Simulation summary

Calculations on the etch step (*O)SiF3 + FNO(g) → *ONO + SiF4(g) (FNO breaking the last Si-O back bond; once the site has reacted with 1 HF) on amorphous SiO2 with 4.1 × 10¹⁴ F atoms/cm² (Si site, reactant r(Si-F) = 1.56, 1.57, 1.57 Å and r(Si-O) = 1.61 Å, rupture of the 1.61 Å bond, A_cell = 1.45 nm²) with r2SCAN+rVV10 (remark: one patch of a glass that a learned potential made; one site of one small amorphous model; the surface is metastable, as it has a lower form) yield a length of the new oxygen–nitrogen bond in the reaction product of 1.60 angstrom.